Q: What does HSE06 on r2SCAN+rVV10 geometries give for a free-standing (001) slab of polar orthorhombic (Pca21) Hf₀.₅Zr₀.₅O₂ with 6 cation layers (polar axis c, Hf and Zr in alternate planes, at +1.5% biaxial strain, with 1 × (OH⁻ added on the positive face and H⁺ added on the negative face) per 27 Å² cell) (remark: not checked against measurements)?
A: The surface energy (mean of both faces, relative to the equally strained crystal and free H2O at 0 K) is 1.2 J/m², the energy relative to the bulk monoclinic (P21/c) phase without strain and free H2O at 0 K is 427.6 meV per cation and the energy of the equally strained crystal that it was cut from relative to the bulk monoclinic (P21/c) phase without strain is 89.2 meV per cation.

Task: estimate the r2SCAN on r2SCAN+rVV10 geometries result for an unsupported (100) thin film of β-phase (C2/m) Ga₂O₃ with a thickness of 6 cation layers (indexed on a 12.2 × 3.0 × 5.8 Å cell, 2×1 cell, with 1 × (3 O replaced by 2 N) on each face per 35 Å² cell) (remark: not checked against measurements).
Answer: surface energy (mean of both faces, relative to the crystal and free NH3 and H2O at 0 K) 2.8 J/m², energy relative to the bulk β (C2/m) phase and free NH3 and H2O at 0 K 508.5 meV per cation, energy change from the bare film (per 3 O replaced by 2 N, taking up NH3 and giving off H2O, negative if favorable) 4.615 eV and magnitude of the difference between its faces' vacuum levels 0.00 eV

Task: estimate the one-shot HSE06 on r2SCAN+rVV10 orbitals and geometries result for a free-standing (0001) film of 8 cation layers cut from α (corundum, R-3c) Al2O3 (indexed on a 4.8 × 4.8 × 13.0 Å cell, with 1 × (3 O replaced by 2 N) on each face per 20 Å² cell) (remark: not checked against measurements; it may have no barrier to the lower form; only metastable).
Answer: surface energy (mean of both faces, relative to the crystal and free NH3 and H2O at 0 K) 7.6 J/m², energy relative to the bulk α (corundum, R-3c) phase and free NH3 and H2O at 0 K 1152.0 meV per cation, energy change from the bare film (per 3 O replaced by 2 N, taking up NH3 and giving off H2O, negative if favorable) 7.089 eV and change in ionisation energy from the bare film (from the bulk band edge, mean of both faces) 1.43 eV

Task: estimate the one-shot HSE06 on r2SCAN+rVV10 orbitals and geometries result for an unsupported w-GaN(112̄0) film (P6_3mc, 5 cation layers) (bare) (remark: not checked against measurements).
Answer: surface energy (mean of both faces) 1.9 J/m² and energy relative to the bulk wurtzite (P63mc) phase 672.0 meV per cation

Q: What does PBEsol on r2SCAN+rVV10 geometries give for a free-standing (110) film of 3 cation layers cut from non-polar orthorhombic (Pbcn) ZrO2 (indexed on a 5.0 × 5.6 × 5.2 Å cell, bare) (remark: not checked against measurements; the Pbcn crystal isn't quite a minimum; it may have no barrier to the lower form; only metastable)?
A: The surface energy (mean of both faces) is 1.3 J/m², the energy relative to the bulk monoclinic (P21/c) phase is 695.6 meV per cation and the magnitude of the difference between its faces' vacuum levels is 0.01 eV.

Q: What does r2SCAN+rVV10 give for an unsupported 8-cation-layer HfO₂ (001) slab cleaved from the antipolar Pbca phase (indexed on a 10.0 × 5.2 × 5.0 Å cell, bare) (remark: not checked against measurements)?
A: The surface energy (mean of both faces) is 2.2 J/m², the energy relative to the bulk monoclinic (P21/c) phase is 472.5 meV per cation, the energy of the crystal that it was cut from relative to the bulk monoclinic (P21/c) phase is 24.0 meV per cation and the magnitude of the difference between its faces' vacuum levels is 0.00 eV.

Task: estimate the optB88-vdW//rev-vdW-DF2 result for MoSi₂(211) (I4/mmm, no. 139) (outer planes as cut: Si/Si/Mo/Si at depths of 0.0/0.5/0.9/1.4 Å, axes: 3.2 × 3.2 × 7.9 Å) (remark: not checked against measurements).
Answer: surface energy (at mid-range chemical potentials) 2.5 J/m²

Q: What does r2SCAN+rVV10 give for a substrate-free ultrathin film of anatase-type TiO₂ (parent space group I41/amd, (100) orientation, 8 cation layers) (2×1 cell, with 4 HF taken up on each face per 72 Å² cell) (remark: not checked against measurements)?
A: The surface energy (mean of both faces, relative to the crystal and free HF at 0 K) is -0.4 J/m² and the energy change from the bare film (per HF taken up, negative if favorable) is -1.509 eV.

Q: What does RPBE//rev-vdW-DF2 give for CuAl₂(112) (I4/mcm, no. 140) (outer planes as cut: Al/Al/Al2Cu2/Al at depths of 0.0/0.8/1.4/2.1 Å, axes: 6.0 × 6.0 × 4.9 Å) (remark: not checked against measurements)?
A: The surface energy (at mid-range chemical potentials) is 0.9 J/m².

Task: estimate the rev-vdW-DF2 result for ZrSi₂(011) (Cmcm, no. 63) (outer planes as cut: Si/Zr/Si2/Zr at depths of 0.0/0.2/0.7/1.2 Å, axes: 3.7 × 14.8 × 3.7 Å) (remark: not checked against measurements; the surface reconstructs far from this termination).
Answer: surface energy 2.1 J/m²

Task: estimate the LDA on r2SCAN+rVV10 geometries result for the 10-cation-layer rutile (P42/mnm) GeO₂(100) slab in vacuum (bare) (remark: not checked against measurements).
Answer: surface energy (mean of both faces) 1.4 J/m², energy relative to the bulk rutile (P42/mnm) phase 216.8 meV per cation and magnitude of the difference between its faces' vacuum levels 0.00 eV

Q: What does LDA on rescaled PBEsol geometries give for Mo(734) (Im3̄m, no. 229) (unreconstructed, vicinal to (211)) (remark: not checked against measurements)?
A: The surface energy is 3.4 J/m².
Measurements on Mo (Im-3m) find a mean surface energy of 2.6 J/m².

Q: What does optB88-vdW//rev-vdW-DF2 give for PdAl(100) (P2₁3, no. 198) (outer planes as cut: AlPd/AlPd/Pd/Al at depths of 0.0/1.0/2.4/2.5 Å) (remark: not checked against measurements)?
A: The surface energy is 1.5 J/m².

Task: estimate the one-shot HSE06 on r2SCAN+rVV10 orbitals and geometries result for the 6-cation-layer rutile (P42/mnm) SnO₂(100) slab in vacuum (2×1 cell, with 2 NH3 taken up on each face per 30 Å² cell) (remark: not checked against measurements).
Answer: surface energy (mean of both faces, relative to the crystal and free NH3 at 0 K) 0.1 J/m², energy relative to the bulk rutile (P42/mnm) phase and free NH3 at 0 K 44.7 meV per cation and energy change from the bare film (per NH3 taken up, negative if favorable) -1.140 eV

Task: estimate the PBEsol on r2SCAN+rVV10 geometries result for an unsupported w-ZnO(101̄0) film (P6_3mc, 6 cation layers) (2×1 cell, with 1 × (3 O replaced by 2 N) on each face per 34 Å² cell) (remark: not checked against measurements).
Answer: surface energy (mean of both faces, relative to the crystal and free NH3 and H2O at 0 K) 2.7 J/m², energy relative to the bulk wurtzite (P63mc) phase and free NH3 and H2O at 0 K 479.6 meV per cation, energy change from the bare film (per 3 O replaced by 2 N, taking up NH3 and giving off H2O, negative if favorable) 3.659 eV and magnitude of the difference between its faces' vacuum levels 0.01 eV

Q: What does RPBE on rescaled PBEsol geometries give for the (11-24) surface of Ti (P63/mmc) (unreconstructed, vicinal to (0001)) (remark: not checked against measurements)?
A: The surface energy is 1.9 J/m².
Measurements on Ti (Im-3m) find a mean surface energy of 1.7 J/m² (high temperature, near melting point).